With PBEsol, we obtain for AlCdCuHgS4 (space group I-4, #82) a S-wave velocity of the polycrystalline material of 2.168 km/s and a ΘD (elastic) of 261.9 K.